DFT results

DD-PBE0 gives interstitial N₂ in low-density a-InGaZnO₄ (5.53 g/cm³) (next to a void, where at charge 0 it settles as molecular N₂, both N atoms lacking metal bonds, Fermi level at the bottom of the conduction band, N₂ gas as the reference state) (remark: a learned potential made the glass; not checked against measurements; without dispersion; one site in one model) a formation energy (charge 0) of 0.78 eV.
rev-vdW-DF2 predicts that MoOCp adsorbed on Mo(111) (remark: this method missed its lab check) has a formation energy (against Mo(s), CH4(g), H2O(g) and H2(g)) of 2.26 eV.
DD-PBE0 predicts that chlorine interstitial (Cl_i) in amorphous In-Ga oxide with In:Ga = 1:5 (form at this site for q = -1: chloride ion, bonds: Cl–Ga 2.33 Å and Cl–Ga 2.67 Å, EC − EF = 0 eV, reference: ½Cl₂) (remark: a learned potential made the glass; not checked against measurements; one site in one model) has a formation energy (charge -1) of -1.63 eV.
r²SCAN+rVV10//rev-vdW-DF2 predicts that cyclo[CH2CHCHCHCHCH] adsorbed on Rh(211) (remark: the same calculation in rev-vdW-DF2 missed its lab check; the slab's lower magnetic state isn't used) has a formation energy (against CH4(g) and H2(g)) of 4.35 eV.
r²SCAN+rVV10//rev-vdW-DF2 predicts that CHCCHC adsorbed on the Ru(0001) surface (remark: the same calculation in rev-vdW-DF2 missed its lab check) has a formation energy (against CH4(g) and H2(g)) of 4.09 eV.
HISS gives N on O's site in amorphous In-Ga-Zn oxide (In:Ga:Zn = 3:1:1) (at an O site originally bonded to Ga at 1.83 Å, In at 2.07 Å, In at 2.20 Å, Fermi level at the conduction band minimum, against ½N2 and ½O2) (remark: a learned potential made the glass; not checked against measurements, and a related check on crystals missed; one site in one model) a formation energy (charge +1) of 5.79 eV and a formation energy (charge -1) of 4.12 eV.
HSE06 (relaxed in HSE06) gives interstitial Cl in amorphous In-Ga-Zn-O with an In:Ga:Zn atomic ratio of 2:3:1 (mean over sites, EF = E_CBM, vs. ½Cl₂) (remark: a learned potential made the glass; not checked against measurements) a formation energy (charge -1) of -0.60 eV.
optB88-vdW//rev-vdW-DF2 gives Mo/N-terminated β-Mo₂N(001) with adsorbed CH₃N (remark: the same calculation in rev-vdW-DF2 missed its lab check) a formation energy (against CH4(g), NH3(g) and H2(g)) of -0.01 eV.
r²SCAN+rVV10//rev-vdW-DF2 predicts that adsorbed Al(CH₃)₂BrCl on Al-terminated Al₃Ta(110) (remark: the same calculation in rev-vdW-DF2 missed its lab check) has a formation energy (against Al(s), HBr(g), CH4(g), HCl(g) and H2(g)) of -2.83 eV.
rev-vdW-DF2 gives cyclo[CCCH₂CHCCCH₂CH](ads) on Ir(111) (remark: this method missed its lab check) a formation energy (against CH4(g) and H2(g)) of 7.50 eV.
RPBE//rev-vdW-DF2 gives adsorbed CNH₂ on Si-terminated Mo₃Si(110) (remark: the same calculation in rev-vdW-DF2 missed its lab check) a formation energy (against CH4(g), NH3(g) and H2(g)) of 2.25 eV.
r²SCAN+rVV10//rev-vdW-DF2 predicts that CH₂C adspecies on the Si-terminated (011) surface of PtSi (cell axes b < a < c) (remark: the same calculation in rev-vdW-DF2 missed its lab check; the surface itself rearranges) has a formation energy (against CH4(g) and H2(g)) of 3.24 eV.
optB88-vdW//rev-vdW-DF2 predicts that Cu(P(CH3)3)Cp adsorbed on Cu(111) (remark: the same calculation in rev-vdW-DF2 missed its lab check) has a formation energy (against Cu(P(CH3)3)Cp(g)) of -1.39 eV and a formation energy (against Cu(s), CH4(g), PH3(g) and H2(g)) of 6.31 eV.
DD-PBE0 predicts that incorporated water (one molecule, as H2O or two hydroxyls) in amorphous In-Ga-Zn-O with [In]:[Ga]:[Zn] = 2:1:2 (at a site beside a void where it rests at charge 0 as a whole molecule, with O bonded to Zn at 2.07 Å, Fermi level at the conduction band minimum, against water vapour) (remark: a learned potential made the glass; not checked against measurements, and a related check on crystals missed; without dispersion; one site in one model) has a formation energy (charge 0) of -0.32 eV.
DFT (r2SCAN) gives interstitial O₂ in amorphous In-Zn-O (In:Zn = 5:1) (referenced to O₂ gas with the Fermi level at the bottom of the conduction band, in the configuration beside a void that for defect charge 0 is triplet O₂, one oxygen atom bonded to no metal and the other to indium at 2.46 Å) (remark: a learned potential made the glass; not checked against measurements, and a related check on crystals missed; without dispersion; one site in one model) a formation energy (charge 0) of 0.58 eV and a formation energy (charge -1) of 0.29 eV.
hybrid DFT (HSE06) gives interstitial H near the interface of amorphous Al2O3 on β-Ga2O3(-201) (1.1 Å into the amorphous Al2O3 from interface 2, bonded to 1 O at charge +1, bonded to 1 Ga at charge -1, Fermi level at the VBM of β-Ga2O3, against H2 molecules) (remark: one site in one model; the H stays a proton, with its electrons on the stack's own atoms; not checked against measurements) a formation energy (charge 0) of 1.94 eV.
RPBE//rev-vdW-DF2 gives adsorbed AlBr₂ on Al-terminated Al₃Ti(110) (remark: the same calculation in rev-vdW-DF2 missed its lab check) a formation energy (against Al(s), HBr(g) and H2(g)) of -2.96 eV.
HISS gives oxygen interstitial (O_i) in amorphous In-Ga oxide with In:Ga = 1:1 (peroxo site, q = 0 geometry: d(O–Ga) = 1.91 Å, d(O–In) = 2.34 Å, d(O′–In) = 2.13 and 2.28 Å, EF = EC, vs. ½O₂) (remark: a learned potential made the glass; not checked against measurements, and a related check on crystals missed; a single hole may be bound too weakly; one site in one model; includes a lasting rearrangement of the glass) a formation energy (charge -1) of -0.31 eV.
r²SCAN+rVV10//rev-vdW-DF2 gives PH/t-MoSi₂(112) (Si-terminated) (remark: the same calculation in rev-vdW-DF2 missed its lab check) a formation energy (against PH3(g) and H2(g)) of -0.93 eV.
r²SCAN+rVV10//rev-vdW-DF2 predicts that Al(C2H5)F adsorbed on Al-terminated γ-TiAl(110) (remark: the same calculation in rev-vdW-DF2 missed its lab check; the slab's lower magnetic state isn't used) has a formation energy (against Al(s), CH4(g), HF(g) and H2(g)) of -1.38 eV.
optB88-vdW//rev-vdW-DF2 predicts that Ti(C₆H₆) adsorbed on C49 TiSi₂(021) with Si termination (a < c < b setting) (remark: the same calculation in rev-vdW-DF2 missed its lab check) has a formation energy (against Ti(s), CH4(g) and H2(g)) of 3.70 eV.
DFT (r2SCAN) gives the H interstitial at the interface of coherently strained Si₀.₅Ge₀.₅ on Si(001) (8.1 Å into the Si0.5Ge0.5 from interface 1, bonded to 1 Ge + 1 Si at charge +1, bonded to 1 Si at charge -1, Fermi level at the VBM of Si0.5Ge0.5, against H2 molecules) (remark: one site in one model; not checked against measurements) a formation energy (charge +1) of 1.50 eV, a formation energy (charge 0) of 1.81 eV and a formation energy (charge -1) of 1.62 eV.
rev-vdW-DF2 predicts that CuH* on Al-terminated θ-CuAl₂(001) (remark: this method missed its lab check) has a formation energy (against Cu(s) and H2(g)) of 0.07 eV.
HSE06 (relaxed in HSE06) gives the fluorine-on-oxygen substitutional defect in Ga₂O₃ (amorphous) (for EF at the conduction band minimum and ½F₂ and ½O₂ reservoirs, at the oxygen site formerly bound to gallium at 1.85, 1.85 and 1.96 Å) (remark: a learned potential made the glass; not checked against measurements; one site in one model; the ion has left its site, so it's more like an interstitial near a neutral vacancy) a formation energy (charge -1) of -0.51 eV.